First-principles data

We ran DD-r2SCAN + one-dimensional multiphonon theory with HSE06 coupling on the Al_Si-Si_N complex in beta-N4Si3 (N sublattice position coordinated by 3 Si atoms, mean separation 1.74 Å, total spin magnetization 1 μB (charge state -1), 0 μB (charge state -2)) (remark: one charge is never the lowest (negative U); the pair isn't bound at some charges; depends on where the coupling is taken; such values missed their lab check badly, and real capture can be far faster) and found that its direct nonradiative multiphonon electron capture cross section at T = 300 K, initial charge state -1 is 1.5e-23 cm².
When Al on Si's site next to interstitial F in α-quartz SiO2 in P3221 (charge -1, C1 symmetry) is calculated with PBEsol at r2SCAN's lattice, the average distance between the defect Al atom and 3 neighboring O atoms is 1.724 Å and the fluorine–silicon bond distance in the defect center is 1.788 Å.
We ran ωB97M-V//ωB97X-D3(BJ) on the gas-phase dissociative ionization e⁻ + Ti(CH2Ph)Cl3 → Ti(CH2Ph)Cl2 + Cl⁺ + 2 e⁻ (remark: not checked against measurements) and found that its thermochemical threshold Eth(0 K) is 16.70 eV.
We ran DFT-r2SCAN on an O atom (bonded to 1 In and 2 Ga; to 2 In and 2 Ga without the defect; 3.31 Å from the defect) at an O vacancy (charge +2; the missing O was bonded to 3 Ga; nearest metals Ga at 1.6 Å, Ga at 2.1 Å, Ga at 2.7 Å, Ga at 2.7 Å and In at 3.2 Å) in melt-quenched amorphous InGaZnO4 (quench rate 3 K/ps) (remark: such values missed their lab check; a learned potential made the glass; includes a lasting rearrangement of the glass) and found that its ¹⁷O quadrupole coupling C_Q (eQV_zz/h) is 3.42 MHz and its asymmetry parameter η of the electric field gradient tensor is 0.39.
We ran DFT-r2SCAN on the Ir_N defect in AlN2Ti in I41/amd, tetragonal (alloy with ordered site occupancies) (remark: not checked against measurements) and found that its Ir impurity formation energy, referenced to bulk Ir and N2 is 9.00 eV.
When substitutional Ta on Ru sites at the Σ3 (111)[1-10] STGB in CsCl-structured RuAl (number of solute atoms per unit GB area = 1.62 nm⁻²) is calculated with DFT-r2SCAN (remark: not checked against measurements), the energy of segregation from the same kind of site in bulk RuAl to the most stable site (negative if bound) is -0.45 eV.
We ran DD-r2SCAN on the C_O defect in rutile O2Sn (net moment 0 μB in the +4 state and 1 μB in the +3 state, metastable atomic configuration in the +4 and +3 states) (remark: it has rearranged away from the named sites; one charge is never the lowest (negative U); the same atoms are lower as another defect; an unsure charge correction; such barriers missed their lab check, and real ones can be far lower) and found that its ΔEb for hole capture, q = +3 (classical, from potential energy curves along the configuration coordinate) is 0.18 eV.
We ran r2SCAN ΔSCF on r2SCAN+rVV10 geometries on a W atom (in C4O4W; bonded to 4 C, and to 3 Co of the surface) of the adsorbed product of the step W(CO)5* → W(CO)4* + CO* (earlier: W(CO)6 dissociates at its bond to CO) on bare (0001)-oriented cobalt surface (at a coverage of 1.19/nm²) (remark: its lab check passed, but had no case like this; its calibration, in a metal, may not carry over; the product may have lower forms; less sure for a transition metal in a compound) and found that its binding energy of the W 4f7/2 photoemission line (zero at the Fermi level, calibrated using one measured line) is 30.80 eV.
We ran PBEsol ΔSCF on r2SCAN+rVV10 geometries on an O atom (bonded to C, and to Ge of the surface; accepting an H bond from O) of intact adsorbed hexafluoroacetylacetone (enol) on Ge(100)-p(2×2) (clean, buckled dimers) (at a coverage of 0.78/nm²) (remark: not checked against measurements) and found that its core-level O 1s binding-energy shift relative to O bonded to C in gaseous Hhfac is -2.39 eV.
We ran DFT-r2SCAN on the recoil ejection of AlBr from the surface of (111)-oriented aluminum with 3.6 × 10¹⁴ bromine atoms/cm² added to its bare surface (kick along the outward normal to the group AlBr as a whole with ligands that it shared with its neighbours, which has 9 Al-Al and 1 Br-Al bonds to the surface and whose Al lies 2.66 Å below the highest atom, 0.83 nm² cell at 0 K) and found that its mean length of its Al-Al bonds to the surface before the kick is 2.87 Å, its bond length d_Br–Al to the substrate before the impulse is 2.62 Å, its r(Al–Br) within the group, before the kick is 2.61 Å, its net Bader charge on the group before the kick is -0.38 e, its initial Bader charge of the Al recoil atom is 0.41 e and its average Bader charge on the bonded Al neighbours prior to recoil is 0.08 e.
When an ordered substitutional alloy with Bi occupying 1/8 of the N sites in AlN in P63mc, hexagonal (wurtzite-type, uncharged Al8N7Bi cell in space group P3m1, [0001] tensile loading with all other stresses relaxed to zero) is calculated with RPBE (remark: not checked against measurements; earlier instabilities weren't tested), the relative change in ideal tensile strength (ITS) compared with the undoped material is -52.1 %.
We ran DFT-HSE06 on the Ga_Mg defect in MgSe8Zn7 in F-43m, cubic (ordered structure, atoms exchanged with the bulk elements) (remark: not checked against measurements) and found that its defect formation energy with EF halfway between the VBM and CBM is 1.18 eV, its favoured charge state with the Fermi energy at the middle of the band gap is 1 e and its charge-state +1 formation energy (EF at the VB maximum) is -0.07 eV.
We ran r2SCAN+rVV10 on a 6-atom Bi cluster on bare Si(100), with buckled dimers (p(2×2)) (lowest form found, unreacted with the surface) (remark: this method missed its lab check) and found that its cluster binding energy per atom vs. separated adatoms on the surface (positive = bound) is 0.54 eV, its E_detach (one atom to an isolated adatom) is 0.99 eV, its Eb/n relative to isolated gas-phase atoms (positive = bound) is 3.27 eV, its splitting energy into 4-atom + 2-atom adsorbed clusters is -0.23 eV and its splitting energy into 3-atom + 3-atom adsorbed clusters is 0.14 eV.
When CH3CH2I* dissociation to C2H5* + I* on O/Ru(0001) with 9.8 O atoms/nm² (surface cell area 1.02 nm²) is calculated with rev-vdW-DF2 (remark: not checked against measurements; the layer rearranges into a higher form than its reference, and a lower one may exist), the ΔrE for separately adsorbed species is -0.60 eV.
We ran HSE06 on r2SCAN+rVV10 geometries on perovskite SrTiO3 with 1 Na for Sr and 1 Ta for Ti in 8 formula units (one quasi-random cell, stress-free, space group Cm) (remark: not checked against measurements) and found that its calculated band gap is 3.55 eV.
We ran binary-encounter-Bethe (BEB) theory on G0W0 levels//ωB97X-D3(BJ) on gaseous Ru(dmbd)(CO) (name: carbonyl(2,3-dimethylbutadiene)ruthenium) (remark: not checked against measurements) and found that its Maxwellian electron-impact ionization rate coefficient at Te = 2 eV is 1.6e-15 m³/s, its Maxwellian electron-impact ionization rate coefficient at Te = 3 eV is 9.2e-15 m³/s, its Maxwellian electron-impact ionization rate coefficient at Te = 5 eV is 4.7e-14 m³/s and its Maxwellian electron-impact ionization rate coefficient at Te = 10 eV is 2.1e-13 m³/s.
We ran DD-PBE0 on interstitial H in amorphous In-Sn oxide (In:Sn = 5:1) (155-atom sample no. 1, Fermi level at the conduction band minimum, against ½H2) (remark: a learned potential made the glass; not checked against measurements) and found that its formation energy of the energetically most favourable site, charge +1 is -1.51 eV and its formation energy at the most stable site in charge state -1 (hydride only at charge -1) is 0.97 eV.
We ran RPBE + harmonic transition-state theory on rescaled r2SCAN geometries and vibrations on B_i migration in Si2Ta in P6222, hexagonal (easiest diffusion direction, lying in (001)) (remark: not checked against measurements; most of the impurity would be trapped at vacancies, so a measured diffusivity would be lower) and found that its log10 of the diffusion coefficient in m²/s at 100 °C is -30.2, its log10 of the diffusion coefficient in m²/s at 400 °C is -19.3, its log10 of the diffusion coefficient in m²/s at 800 °C is -14.2, its diffusion activation energy Q (from the slope of the Arrhenius plot at 400 °C) is 1.82 eV and its log10 D0 (D0 in m²/s, T = 400 °C) is -5.6.
When the Cl_O-Fe_Ga complex in monoclinic Ga2O3 (charge +1, spin 5/2, on the O site with 3 Ga at a mean 1.91 Å and the Ga site with 6 O at a mean 2.00 Å, about C1 symmetry, nucleus: O with 3 Ga at 1.87 to 2.13 Å and 1 Fe at 1.94 Å, 1.94 Å from the atom with the most spin) is calculated with DFT-HSE06, the isotropic ¹⁷O hyperfine constant A_iso is -11.5 MHz, the A_dip(¹⁷O) (A∥ = A_iso + 2A_dip) is -3.20 MHz, the ¹⁷O quadrupolar coupling constant CQ is -2.35 MHz, the ηQ is 0.17, the N↑ − N↓ in the atom's Voronoi cell is 0.135 electrons and the Ns↑ − Ns↓ in the atom's PAW sphere is 0.007 electrons.
When a bilayer of WSiGeN4 (N-Si-N-W-N-Ge-N from the bottom) on WSiGeN4 (N-Ge-N-W-N-Si-N from the bottom) sliding from AbBcBbA BcCaCcB to AbBcBbA CaAbAaC stacking (stacking notation starts at the bottom, capitals mark anions) is calculated with DFT (LDA) (remark: not checked against measurements; the LDA lacks long-range dispersion), the interlayer BE is 10.27 meV/Å^2.
We ran LAK on r2SCAN geometries on an In atom (bonded to 6 O at 2.06 to 2.39 Å) in a-InGaZnO (In:Ga:Zn = 2:3:1) (defect-free, melt-quenched sample 5) (remark: such values missed their lab check, which had only other elements; a learned potential made the glass) and found that its ¹¹⁵In nuclear quadrupole coupling constant (C_Q) is 147 MHz.
We ran r2SCAN on HSE06 geometries on the Fe_Ga-Ge_Ga complex in GaN (charge +1, spin 5/2, about Cs symmetry, nucleus: Ga with 4 N at 1.93 to 1.99 Å, 3.18 Å from the atom with the most spin, mean of 2 alike) and found that its ⁶⁹Ga quadrupole coupling constant is 12.1 MHz and its N↑ − N↓ in the atom's Voronoi cell is 0.011 electrons.
When gaseous Cu(hfac)2 (name: bis(hexafluoroacetylacetonato)copper) is calculated with ωB97M-V without VV10//ωB97X-D3(BJ) (remark: not checked against measurements), the mean static electronic polarizability volume α′ is 25.9 Å^3.
We ran PBEsol on HSE06 geometries on an O vacancy (charge 0; 0.7 Å into the amorphous SiO2 from the interface at the C face (000-1) of 4H-SiC; nearest its centre are Si at 1.2 Å, C at 1.2 Å and O at 2.1 Å) in a stack of SiO2/4H-SiC structure with polar interfaces (remark: atoms' shifts narrowly missed their lab check; one small model of the interface) and found that its initial-state ΔBE(Si 2p) due to the defect (single atom, lower ΔBE of 2 site types 2.8 Å from defect center) is 0.09 eV, its initial-state Si 2p core-level shift (CLS) in binding energy due to the defect for a single atom at 2.8 Å from its centre (higher in value of 2 inequivalent sites there) is 0.41 eV, its initial-state O 1s binding energy shift due to the defect, for a single atom 3.1 Å from the defect centre is -0.11 eV, its initial-state C 1s binding energy shift due to the defect, for a single atom 3.1 Å from the defect centre is -0.19 eV, its initial-state O 1s binding energy shift due to the defect, for a single atom 3.2 Å from the defect centre is 0.11 eV and its initial-state Si 2p binding energy shift due to the defect, for a single atom 3.2 Å from the defect centre is -0.04 eV.
We ran DFT-PBEsol on the band of the symmetric La-O stretch of OH bonded to Hf and two La (mixed with the skeletal bend at Hf bonded to three Cl and three O; one mode per cell) at the reacting site after the step O-H* + HfCl4 → O-HfCl3* + HCl on hydroxylated h-La2O3(0001) slab carrying 10.0 OH groups per nm² (cell area 1.2 nm²) (remark: not checked against measurements; one of several forms of this termination; the product may have lower forms; less sure, as it couples to atoms that were held) and found that its infrared band strength per cell for out-of-plane polarisation is 12 km/mol.
When the reaction O-H* + O-Co(C5H5)* → (O)2Co* + CpH (later ligand exchange; following O-H* + CoCp2 → O-Co(C5H5)* + CpH; the grafted Co is bonded to one O and two OH of the surface) on α-Al2O3(0001), hydroxylated, 15.3 bridging OH groups/nm² (1.37 nm² surface cell) is calculated with rev-vdW-DF2//r2SCAN+rVV10 (remark: r2SCAN+rVV10 missed its lab check on barriers; a spin crossing wasn't calculated; the path ends above the lowest product, and the step's own rise may be far lower; the reference surface isn't in its lowest form; the surface rearranged as it relaxed), the overall activation energy, largest rise from any state to a later one, with desorption included is 2.59 eV.
When a Ga atom (bonded to 3 O and 1 H; to 4 O without the defect; 1.69 Å from the defect) at an O vacancy holding one H (charge +1; as H on metal; the missing O was bonded to 2 Ga; nearest metals Ga at 1.8 Å, Ga at 2.0 Å, Ga at 2.7 Å, In at 3.3 Å and In at 3.6 Å) in a-InGaO (In:Ga = 1:2) is calculated with HSE06 on r2SCAN geometries (remark: such values missed their lab check; a learned potential made the glass), the C_Q(⁷¹Ga) is -26.8 MHz.
When the gas-phase reaction SiHFI2 + HF → SiF2I2 + H2 is calculated with PBE0-D3(BJ)//ωB97X-D3(BJ) (remark: the same calculation in ωB97M-V missed its lab check on activation energies), the activation enthalpy ΔH‡ at 298 K for the singlet pathway from isolated reactants is 124.4 kJ/mol.
We ran LAK on r2SCAN geometries on an O atom (bonded to 1 In and 3 Zn at 1.98 to 2.44 Å) in a-InZnO (In:Zn = 1:5) (defect-free, melt-quenched sample 6) (remark: such values missed their lab check; a learned potential made the glass; the sign means little, as η is near 1) and found that its ¹⁷O quadrupole coupling C_Q (eQV_zz/h) is -2.32 MHz.
When ZnO (P63mc) with P on 1.39% of the Zn sites (5.9×10²⁰ cm⁻³) (periodic array of neutral dopants, at the undoped r2SCAN lattice, site symmetry 3m, no spin-orbit coupling) is calculated with TASK on r2SCAN geometries (remark: not checked against measurements), the number of delocalised electrons contributed per dopant is 3.
When an In atom (bonded to 5 O; 2.74 Å from the defect) at interstitial H (charge +1; as a hydroxyl; nearest metals Zn at 2.5 Å, Zn at 2.5 Å, In at 2.7 Å, In at 3.0 Å and In at 3.0 Å) in a-InZnO (In:Zn = 1:1) is calculated with LAK on r2SCAN geometries (remark: such values missed their lab check, which had only other elements; a learned potential made the glass), the ¹¹⁵In nuclear quadrupole coupling constant (C_Q) is 260 MHz.
We ran r2SCAN on r2SCAN+rVV10 geometries on Br_Se-substituted γ-InSe (R3m) at an Br fraction of 3.12% on the Se site, 5.3×10²⁰ cm⁻³ (bulk layered host, neutral dopant superlattice, site next to 3 In on the +z side of its layer, pristine r2SCAN+rVV10 lattice constants, dopant site symmetry 3m, without spin-orbit coupling) (remark: not checked against measurements; another form is close in energy, and other methods may prefer it; the sampled k-points may miss some valleys) and found that its height of the Fermi level above the conduction band bottom in the undoped crystal with the same free-electron density and a uniform neutralising background is 0.770 eV.